Computed values

Calculations on the gas-phase ligand exchange WF6 + AlCl3 → WClF5 + AlCl2F with transition-state theory with Eckart tunneling on PBE0-D3(BJ)//ωB97X-D3(BJ) (remark: not checked against measurements; a lower saddle may exist) yield a decadic logarithm of the reaction rate constant in cm³ per molecule per second at 100 °C in the high-pressure limit of -21.0, a decadic logarithm of the reaction rate constant in cm³ per molecule per second at 200 °C in the high-pressure limit of -19.8, a decadic logarithm of the reaction rate constant in cm³ per molecule per second at 300 °C in the high-pressure limit of -18.9 and a decadic logarithm of the reaction rate constant in cm³ per molecule per second at 400 °C in the high-pressure limit of -18.3.
Calculations on Ru(0001)-supported Cu3 cluster (lowest form found, unreacted with the surface) with RPBE (remark: the same calculation in r2SCAN+rVV10 missed its lab check) yield an average adatom–adatom binding energy per atom of the cluster, isolated-adatom reference (positive = attractive) of 0.14 eV, a dissociation energy for loss of one atom as an isolated adatom of 0.28 eV, a formation energy per atom relative to the bulk metal of 0.11 eV and an E_bind per atom, free-atom reference (positive = stable) of 2.93 eV.
Calculations on the reaction H2O → OH* + H* (dissociative adsorption) on bare Mo(110) (1.12 nm² cell) with r2SCAN+rVV10 (remark: not checked against measurements) yield an adsorption energy before reaction (negative if bound) of -0.80 eV and a ΔE_rxn from the separated reactants to the product of -2.36 eV.
With a collision-limit estimate on ωB97M(2)//PBE0-D3(BJ), we obtain for the gas-phase reaction TiCl3(OMe) → TiCl3 + OMe (remark: not checked against measurements) an upper bound on log10(k∞/s⁻¹) at 200 °C of -25.7, an upper bound on log10(k∞/s⁻¹) at 300 °C of -17.9 and an upper bound on log10(k∞/s⁻¹) at 400 °C of -12.5.
Calculations on the reaction of SiF(GeH3)3 with H2O in water to give SiF(OH)(GeH3)2 and GeH4 (undissociated molecules at 1 mol/L in pure water, no explicit solvent) with ωB97M-V/C-PCM//B3LYP-D4 (remark: checked against only a few measurements) yield a Gibbs free energy of reaction at 25 °C of -93.2 kJ/mol.
With HSE06 on r2SCAN geometries, we obtain for an O atom (neighbours Ga at 1.94 Å (which has 4 O), Zn at 1.99 Å (4 O), Zn at 2.00 Å (4 O), Zn at 2.10 Å (4 O); 2.54 Å from the defect) at interstitial H (charge 0; as H on metal; nearest metals Ga at 1.8 Å, Zn at 2.6 Å, Zn at 2.7 Å, Ga at 2.7 Å and In at 3.1 Å) in amorphous 5:1:6 indium-gallium-zinc oxide (remark: a learned potential made the glass; this form is never the stable one in HSE06) a Ns↑ − Ns↓ in the atom's PAW sphere of 0.004 electrons and a p contribution to the atom's net spin in its projector augmented-wave (PAW) sphere of 0.054 electrons.
Calculations on the (10-11) surface of Pd2Si (palladium silicide) (#189) (outer planes as cut: Si/Pd/Pd/Pd at depths of 0.0/0.2/0.7/1.0 Å) with rev-vdW-DF2 (remark: not checked against measurements) yield a surface energy per unit area (at mid-range chemical potentials) of 1.80 J/m², a surface energy per unit area (Si-poor limit) of 1.74 J/m² and a surface energy per unit area (Si-rich limit) of 1.86 J/m².
Calculations on the gas-phase reaction Hf(vinyl)(NMe2)3 → Hf(NMe2)3 + vinyl with CCSD(T)//PBE0-D3(BJ) (remark: not checked against measurements) yield a bond dissociation energy at 298 K (as an enthalpy) of 371.7 kJ/mol.
With PBEsol on HSE06 geometries, we obtain for substitutional Mg on the Si site in 4H-SiC (4H polytype, charge +1, spin 3/2, on the quasi-cubic site of Si, about C3v symmetry, nucleus: Si with 4 C at 1.88 to 1.89 Å, 2.93 Å from the atom with the most spin) (remark: the isotropic part lacks core polarization) a Si-29 contact hyperfine constant of -1.00 MHz and an anisotropic ²⁹Si hyperfine constant b (A∥ = a + 2b) of -0.13 MHz.
Calculations on gaseous HfCl2(NMe2) (name: dichloro(dimethylamido)hafnium) with ωB97M-V//ωB97X-D3(BJ) (remark: not checked against measurements) yield a vertical IP of 6.99 eV, an adiabatic IP of 6.80 eV, a vertical EA of 0.76 eV, an adiabatic EA of 0.85 eV and an anion VDE of 1.00 eV.
With ωB97M(2)//PBE0-D3(BJ), we obtain for the gas-phase reaction SbCl2 → SbCl + Cl a bond dissociation energy at 298 K (as an enthalpy) of 313.1 kJ/mol.
Calculations on OH-terminated amorphous HfO2 (6.7 OH nm⁻²) with r2SCAN ΔSCF on r2SCAN+rVV10 geometries (remark: its lab check passed, but had no case like this; one small patch, and a learned potential made the glass) yield an O 1s binding energy (interior line, about 6 Å deep, referenced to the vacuum level, calibrated to one measured line) of 534.35 eV.
Calculations on gaseous AlF3(CO) (name: carbonyltrifluoroaluminium) with ωB97M-V//ωB97X-D3(BJ) yield a F 2p contribution to the orbital from which the electron is removed in vertical ionisation of 100 % and an RMS radius of the orbital vacated by vertical ionization of 1.8 Å.
Calculations on substitutional Si on the As site in CuAu-I GaAlAs2 (an ordered alloy) with r2SCAN with HSE06 band edges (remark: this method missed its lab check) yield a highest thermodynamically stable charge state of 0.00 e and a lowest value of q among the stable charge states of -1 e.
With PBEsol (partly with r2SCAN force constants) + T-matrix and Boltzmann transport, we obtain for As on Al's site in alpha-Al2O3 (R-3c) (neutral, 1e20 defects/cm³) (remark: the same calculation in r2SCAN missed its lab check) an average rate of phonon scattering by defects at 2 THz from bond-stiffness changes alone of 0.41 ns⁻¹, an average rate of phonon scattering by defects at 3 THz from bond-stiffness changes alone of 2.2 ns⁻¹, an average rate of phonon scattering by defects at 4 THz from bond-stiffness changes alone of 7.8 ns⁻¹, an average rate of phonon scattering by defects at 6 THz from bond-stiffness changes alone of 77 ns⁻¹, an average rate of phonon scattering by defects at 8 THz from bond-stiffness changes alone of 130 ns⁻¹ and an average rate of phonon scattering by defects at 12 THz from bond-stiffness changes alone of 120 ns⁻¹.
With r2SCAN+rVV10, we obtain for the removal of one surface atom as AlF3(g) on AlN(10-10), with one F on each top Al and one H on each top N, after adsorbing 2.2 HF per nm² (0.93 nm² cell) (remark: not checked against measurements; a rebuilt layer, which a real surface needn't reach; an upper bound) a ΔE_rem (minimum over sites found, any ligands supplied by the surface) of 4.90 eV.
Calculations on SiC (polytype 3C, space group F-43m, dopant P, C-site dopant occupancy 3.7%, concentration 1.8×10²¹ cm⁻³) (periodic array of neutral dopants, at the undoped r2SCAN lattice, no spin-orbit coupling) with TASK on r2SCAN geometries (remark: not checked against measurements) yield a calculated undoped band-gap energy Eg0 of 1.990 eV.
Calculations on layered hexagonal AlN (held flat) where O fills 12.5% of the anion sites and compensating vacancies fill 4.17% of the cation sites (stress-free, Al46N42O6 cell) with r2SCAN+rVV10 yield an average effective coordination number of Al of 4.7, an average bond distance of Al to its bonded neighbors of 1.933 Å, an average effective coordination number of N of 4.7, an average bond distance of N to its bonded neighbors of 1.941 Å, an average effective coordination number of O of 3.3 and an average bond distance of O to its bonded neighbors of 1.864 Å.
Calculations on interstitial H in a stack of amorphous Al2O3 sandwiched between Mo(110) electrodes, with an excess of 6.2 O per nm² (1.1 Å from the electrode's outer plane at interface 1, 8.9×10¹³ per cm²) with DFT-HSE06 (remark: one site in one model; only its sign was checked against measurements) yield an electron barrier shift (positive for an increase in effective work function) of 0.01 eV.
With scalar-relativistic ωB97M-V, we obtain for an isolated pair of neutral Ca and Br atoms (lowest electronic state found, relative to the separate atoms) (remark: not checked against measurements) an interaction energy at a separation of 0.25 Å of 7677.4 eV, an interaction energy at a separation of 0.3 Å of 5004.8 eV, an interaction energy at a separation of 0.35 Å of 3458.9 eV, an interaction energy at a separation of 0.4 Å of 2486.4 eV, an interaction energy at a separation of 0.45 Å of 1766.1 eV and an interaction energy at a separation of 0.5 Å of 1273.8 eV.
Calculations on interstitial B in diamond-cubic Ge (Fd-3m) (charge +1, no free-carrier scattering) with PBEsol (partly with r2SCAN force constants) + T-matrix and Boltzmann transport (remark: the same calculation in r2SCAN missed its lab check on dopants that give free carriers; from a small supercell, whose images affect the defect strongly; the host's gap nearly or wholly closes in this functional; the force constants are rough) yield a lattice thermal conductivity at 300 K for a defect concentration of 1 × 10¹⁷ cm⁻³ of 49.9 W m-1 K-1, a lattice thermal conductivity at 300 K for a defect concentration of 1 × 10¹⁸ cm⁻³ of 49.6 W m-1 K-1, a κL at 300 K with 1 × 10¹⁹ defects/cm³ of 46.8 W m-1 K-1, a κph (T = 300 K, N_def = 1 × 10²⁰ cm⁻³) of 35.4 W m-1 K-1 and a lattice part of the thermal conductivity at 300 K with 1 × 10²¹ defects per cm³ of 21.1 W m-1 K-1.
Calculations on the etch step (*GeH)(*Si)2SiH + H2O(g) → (*GeH)(*Si)SiH(OH) + *SiH (H2O breaking the Si-Si back bond) on Si0.5Ge0.5(100)-(2×1), with one H on each dimer atom (at the Si that starts bonded to H at 1.49, Si at 2.35, Si at 2.36 and Ge at 2.46 Å, whose 2.36 Å bond breaks, 1.22 nm² cell) with transition-state theory on HSE06-D3(BJ)//r2SCAN+rVV10 (remark: r2SCAN+rVV10 missed its lab check on barriers; one random arrangement of the alloy) yield a log10 of the reaction rate per free site in s⁻¹ from the gas phase at 1 Torr and 25 °C of -19.7, a log10 of the reaction rate per free site in s⁻¹ from the gas phase at 1 Torr and 250 °C of -10.2, a log10 of the reaction rate per free site in s⁻¹ from the gas phase at 1 Torr and 600 °C of -5.1, a common logarithm of the rate coefficient in s⁻¹ for crossing the barrier from the adsorbed state at 25 °C of -14.1 and a common logarithm of the rate coefficient in s⁻¹ for crossing the barrier from the adsorbed state at 250 °C of -3.6.
Calculations on polar orthorhombic ZrO2 (space group 29) with cation-site Y at 6.25% and compensating O vacancies on 1.56% of the O sublattice (stress-free, one quasi-random Zr30Y2O63 cell, uniform polarization reversal with the polar and spacer layers swapping roles) with DFT (LDA) (remark: the same calculation in r2SCAN+rVV10 missed its lab check; real films switch at far lower fields) yield an intrinsic coercive field from max. dE/dP along the path, forward switching of 8.9 MV/cm and an ideal coercive field from the steepest point of the switching energy profile, backward of 7.1 MV/cm.
With ωB97M-V//ωB97X-D3(BJ), we obtain for the gas-phase dissociative ionization e⁻ + InH2(AsH3) → InH2⁺ + AsH3 + 2 e⁻ (remark: not checked against measurements) a thermodynamic threshold (T = 0 K) of 6.88 eV.
With r2SCAN+rVV10, we obtain for vacancy-compensated Ca-doped zinc-blende Al0.67Sc0.33N (18.8% of cation sites substituted, 6.25% of N sites vacant) (stress-free, one quasi-random Al23Sc16Ca9N45 cell) an average effective coordination number of Al of 3.7, an average bond distance of Al to its bonded neighbors of 1.897 Å, an average effective coordination number of Sc of 3.8, an average bond distance of Sc to its bonded neighbors of 2.084 Å, an average effective coordination number of Ca of 3.3 and an average bond distance of Ca to its bonded neighbors of 2.311 Å.
With ωB97X-D3(BJ), we obtain for the gas-phase abstraction TaCl5 + H → TaCl4 + HCl a first reactant's reacting Ta–Cl bond length of 2.27 Å, a Mayer bond order of the reacting Ta-Cl bond in the first reactant of 1.22 and a Ta Hirshfeld charge (first reactant) of 0.61 e.
With DFT-r2SCAN, we obtain for O vacancy with 2 added H atoms near the amorphous SiO2/amorphous InGaZnO4 interface (6.4 Å into the amorphous InGaZnO4 from interface 1) (remark: one site in one model; shallow levels aren't counted; the passivant doesn't stay bonded at the defect; includes a wider rearrangement of the stack; its depth differs with its charge) an only stable charge state within the gap of amorphous InGaZnO4 of 4 e.
With DFT-HSE06, we obtain for a vacancy of Si in Si2N2O (Cmc21) (net spin 0 μB at charge -2 and 1 μB at charge -3, in a metastable form at charge -3) (remark: a lower electronic state was found; such values missed their lab check) a Franck–Condon shift dFC in charge state -2, from the geometry of charge state -3 of 2.52 eV and a Franck–Condon shift dFC in charge state -3, from the geometry of charge state -2 of 3.47 eV.
Calculations on an O atom (neighbours Ga at 1.89 Å (which has 5 O), Ga at 1.98 Å (5 O), In at 2.16 Å (5 O); 2.41 Å from the defect) at interstitial H (charge 0; as H on metal; nearest metals Ga at 1.7 Å, Ga at 2.7 Å, In at 2.9 Å, Ga at 3.0 Å and Ga at 3.1 Å) in amorphous 1:2:1 indium-gallium-zinc oxide with LAK on r2SCAN geometries (remark: a learned potential made the glass; this form is never the stable one in HSE06) yield a ¹⁷O a_iso of -23.9 MHz, a ¹⁷O hyperfine principal value (smallest in magnitude) of -10.6 MHz, a ¹⁷O hyperfine tensor eigenvalue of second-largest magnitude of -10.8 MHz and a ¹⁷O hyperfine coupling Azz (largest-magnitude principal value) of -50.4 MHz.
Calculations on antisite Al on the Au sublattice in intermetallic AuAl (#11) (the 2e Au site whose nearest neighbor is Al at 2.61 Å, cell with β = 92°) with r2SCAN + defect scattering theory (remark: not checked against measurements) yield an isotropic average of the dilute-limit defect resistivity per at.% of 7.73 μΩ cm per at.%, a residual resistivity increase per at.% of defects along [100], dilute limit of 11.3 μΩ cm per at.%, a Δρ0,b/c in the dilute limit of 7.68 μΩ cm per at.% and an out-of-plane (c-axis) residual resistivity per at.%, dilute limit of 4.25 μΩ cm per at.%.
With ωB97M-V/SMD//B3LYP-D4, we obtain for hydrolytic cleavage of the silicon–nitrogen bond of the SiCN model compound Si(CH2SiH3)(OH)2-NHSiH3 by H2O in an aqueous medium (3 further explicit waters, in pure water, direct path with no adduct) (remark: this method missed its lab check; ωB97M-V's Si-N barriers are far below those from measured etch rates) a gas-phase electronic component of the free-energy barrier at 25 °C of 70.0 kJ/mol, an implicit solvation contribution to the free energy barrier at 25 °C of -32.4 kJ/mol, a ΔZPE‡ at 25 °C of 9.4 kJ/mol, a thermal contribution to the activation enthalpy (excluding zero-point energy) at 25 °C of -2.3 kJ/mol and an entropy term (-TΔS) of the free energy barrier at 25 °C of 49.5 kJ/mol.
With DFT-r2SCAN, we obtain for an O atom (bonded to 2 In and 1 Zn; 3.00 Å from the defect) at an O vacancy holding two H (charge +2; as one H on metal and a hydroxyl; the missing O was bonded to 1 In, 1 Ga and 2 Zn; nearest metals Ga at 1.9 Å, Zn at 2.1 Å, Zn at 2.5 Å, In at 2.6 Å and Ga at 3.5 Å) in a-InGaZnO4 cooled at a rate of 3 × 10¹² K/s (remark: not checked against measurements; a learned potential made the glass; includes a lasting rearrangement of the glass; without the cell's charged background, about 0.2 eV higher per unit of positive charge; with the core hole its sign may differ) an initial-state ΔBE(O 1s) vs. the O mean in the defect-free film of -0.33 eV and an O 1s BE shift (initial state only, same atom, defective minus pristine) of 0.11 eV.